DFT results

We ran r2SCAN+rVV10 shifted to the HSE06 gap on KAsBr3 (space group C2/m) and found that its refractive index at 589 nm (at 4° from a) is 1.80, its refractive index at 589 nm (nearly perpendicular to the ab plane) is 1.97 and its refractive index at 589 nm (along b) is 2.02.